{"formula": "orthorhombic Al₂GaCa₃Sb", "sg": "Imm2", "xc": "SevenNet-l3i5 (machine-learned potential)", "B0 [GPa]": 39}